Simulation summary

| compound | symmetry | case | method | remark | result |
|---|---|---|---|---|---|
| gas-phase reaction Cr(CO)5(NCMe) → Cr(CO)4(NCMe) + CO | - | NCMe: acetonitrile | ωB97M(2)//PBE0-D3(BJ) | this method missed its lab check | DH_298 (bond dissociation enthalpy) 163.6 kJ/mol |
| diamond cubic Si | Fd-3m | interstitial Nb, net spin 1 μB at charge 0 and 0 μB at charge -1 | DD-r2SCAN | such barriers missed their lab check, and real ones can be far lower | classical electron-capture energy barrier from the crossing of the configuration-coordinate curves, initial charge 0 0.13 eV; Eb (Marcus), electron capture, q = 0 0.09 eV; hole capture barrier from Marcus theory (initial charge state -1) 2.44 eV |
| reaction Al(C2H5)3* → Al(C2H5)2* + C2H5* on Al-terminated γ-TiAl(110) | - | - | rev-vdW-DF2 | it probably has a faster way to split; a reactant or product has no intact minimum | Al-C bond length in the transition state (breaking bond) 2.30 Å; imaginary frequency of the transition state (magnitude, rigid slab) 85 cm-1; transition-state net Bader charge of the adsorbate -0.94 e; ZPVE correction to the forward barrier height -0.02 eV |
| SiO2 | P3121 | α-quartz structure, in biaxial tension in (0001), equal strains in the plane, free along its normal | r²SCAN | - | separation of the silicon–oxygen neighbours most extended by the load when biaxially strained by 12% 1.639 Å; separation of the silicon–oxygen neighbours most extended by the load when biaxially strained by 14% 1.647 Å; separation of the silicon–oxygen neighbours most extended by the load when biaxially strained by 16% 1.656 Å; separation of the silicon–oxygen neighbours most extended by the load when biaxially strained by 18% 1.665 Å; separation of the silicon–oxygen neighbours most extended by the load when biaxially strained by 20% 1.675 Å; separation of the silicon–oxygen neighbours most extended by the load when biaxially strained by 22% 1.685 Å |